First-principles data

| Compound | Space group | System | Functional | Result |
|---|---|---|---|---|
| (001) Ge1 Mo1 Si1 surface | Cmcm, No. 63 | 7.0 Å slab | MACE-MPA-0 (machine-learned potential) | surface energy 1.57 J/m² |
| ScAlO3 (scandium orthoaluminate) | R3c, No. 161 | (11-20) surface, 7.6 Å slab | DFT (PBEsol) | electron affinity 2.90 eV |
| MnP-type PtGe | Pnma | (010) surface, 5.6 Å film | WC | electronic DOS in a window of about ±0.4 eV centered on the Fermi energy 0.487 states/eV per atom |
| Bi2 Sb1 Se3 | P-3m1, No. 164 | - | MS2 | electronic DOS in a window of about ±0.4 eV centered on the Fermi energy 0.514 states/eV per atom |